Simulation summary

compound; space group; theory; remark; surface energy [J/m²]
AlCuS2(102) surface; P-42c; DFT (r2SCAN); may be polar; 0.8